Calculated properties

Calculations on SnMnNP [P3m1] (+1% uniaxial strain along [1-100]) with PBEsol yield a mean transverse strain ε_trans of -0.225 %.

With MACE-MPA-0 (machine-learned potential), we obtain for Pt₃Pd [R3̄m] (remark: without LO-TO splitting) an ω_max(Γ) of 195 cm⁻¹.

Calculations on ZrSi5N8 [I-4] with GFN1-xTB (tight binding) (remark: without LO-TO splitting) yield an ω_max(Γ) of 839 cm⁻¹.

With MACE-MPA-0 (machine-learned potential), we obtain for Ga4Te2SeS [Pm] an isotropic shear modulus μ (Hill approximation) of 13.75 GPa, a Young's modulus (Voigt–Reuss–Hill average) of 36.31 GPa, a νH of 0.320, an isotropic aggregate VP of 3.350 km s⁻¹, a S-wave velocity of the polycrystalline material of 1.724 km s⁻¹ and a Debye temperature (elastic) of 187.2 K.